Q: What does DFT-PBEsol give for TiW3S6Te2 in P3m1 (remark: doubtful: it includes the strain energy of another functional's geometry)?
A: The energy of formation is -0.71 eV/atom.

Task: estimate the DFT-r2SCAN result for LiTlS in P3m1 (+1.12% shear strain between [0001] and [1-100]) (remark: doubtful: the k-points may have missed a band edge, or a crossing of bands).
Answer: computed band gap 1.66 eV